r²SCAN+U gives V4AlMg2LiO8 (No. 139) a density of 4.49 g/cm^3 and an energy relative to the most stable decomposition products of 40 meV/atom.
r²SCAN predicts that GaSc2As (101) (No. 63) has an E_vac − EF of 4.00 eV.
HSE gives AgLa2CsSe4 (No. 12) a theoretical energy band gap of 0.68 eV.
r²SCAN predicts that Pd4Zr4Sc3 (001) (No. 139) has an E_vac − EF of 3.58 eV.
r²SCAN predicts that ZrMgN2 (No. 227) has a volume of 11.5 Å^3/atom.
As measured, InMnNi2 (Fm-3m) has a saturation moment per atom of 1.11 μB (L21, spontaneous magnetisation at 4.2 or 5 K). r²SCAN predicts that L21 InMnNi2 has a total magnetic moment per atom of 1.21 μB per atom.
r²SCAN gives PtPa (No. 63) a volume of 22.4 Å^3/atom.
r²SCAN gives RhNi2Ge3 (110) (No. 65) (no spin) an E_surf of 1.43 J m-2.
HSE predicts that Sc3O4F (No. 36) has a theoretical energy band gap of 6.53 eV.
vdW-DF-cx predicts that Rh2Rb3I9 (No. 194) has a volume of 37.5 Å^3/atom.
r²SCAN gives SnCaF6 (No. 225) a STH level depth of 4.26 eV, a self-trapping energy for holes of 1.76 eV and a hole hopping activation energy Ea of 0.50 eV.
GGA-PBEsol predicts that TiBaN2 (No. 129) has a volume of 15.5 Å^3/atom.
r²SCAN predicts that Ga2Cr5S8 (C2/m) has a volume of 18.9 Å^3/atom.
HSE gives TiGe2O6 (No. 60) a theoretical minimum direct band gap of 4.31 eV, a theoretical fundamental gap including spin–orbit effects of 4.23 eV, a density of 5.65 g/cm^3 and an energy relative to the most stable decomposition products of 59 meV/atom.
r²SCAN+D4 gives Al2LiSbTe2 (No. 119) a total magnetic moment per atom of 0.00 μB per atom.
the study of a defect in HSE06 (with r²SCAN+rVV10's lattice and size correction) predicts that Sn on Sc's site in ScGaS3 (Cmc21) has a Sn donor level below the conduction band minimum (HSE06) of 0.93 eV, an acceptor transition level of the defect above the valence band maximum (HSE06) of 1.89 eV and a distance of the deepest charge transition level from the closer band edge, calculated with HSE06 of 0.93 eV.
r²SCAN gives CrGaO4 (No. 12) a bulk modulus of 63 GPa.
HSE predicts that Sn5Be8Se10Cl16 (No. 2) has a theoretical minimum direct band gap of 1.51 eV.
G0W0 from r²SCAN, with the vacuum from r²SCAN predicts that Ra2Ba2O7 (001) (No. 129) has a G0W0 ionization potential of 4.83 eV and an electron affinity χ at the G_0W_0 level of 1.03 eV.
HSE predicts that ZrNa2TeO6 (No. 146) has a theoretical energy band gap of 4.73 eV.
HSE predicts that SnBeAg2S4 (No. 82) has a theoretical minimum direct band gap of 2.08 eV.
HSE gives TaCs3O4 (No. 62) a theoretical minimum direct band gap of 5.17 eV and a theoretical fundamental gap including spin–orbit effects of 5.16 eV.
r²SCAN gives KSr4P2I3 (R-3m) a density of 3.81 g/cm^3, an energy relative to the most stable decomposition products of 9 meV/atom and an E_coh per atom of 3.53 eV per atom.
r²SCAN gives the (110) surface of Nb11VSi11B (Imm2) an E_vac − EF of 4.40 eV.
r²SCAN gives Zn7CdRh8Sb8 (111) (No. 225) (remark: on the Zn side of (111), with the saddle 0.33 eV below the gas) an activation barrier Ea for dissociative adsorption of H2(g) calculated with the r2SCAN functional of 0 eV.
r²SCAN+rVV10 predicts that Li2H4TeO6 (No. 1) has a bulk modulus of 56 GPa.
G0W0 from r²SCAN (with r²SCAN's spin-orbit coupling added) predicts that ZnCs2Se2 (No. 139) has a theoretical lowest direct G₀W₀ quasiparticle gap including SOC of 3.89 eV and a theoretical G0W0+SOC direct–fundamental gap difference of 0.00 eV.
r²SCAN predicts that RhOsY2 (331) (No. 225) has an E_surf of 1.76 J m-2.
r²SCAN gives the (07-72) surface of Lu6MgPt7 (R-3) an E_surf of 1.36 J m-2.
r²SCAN+U gives Mg2MnGeO6 (R3) a ΔHf of -2.34 eV per atom.
r²SCAN predicts that La2SiC (No. 122) has a total magnetic moment per atom of 0.00 μB per atom.
r²SCAN+rVV10 predicts that AgNaKSbS4 (No. 82) has a density of 3.40 g/cm^3, an energy relative to the most stable decomposition products of 10 meV/atom and an E_coh per atom of 3.28 eV per atom.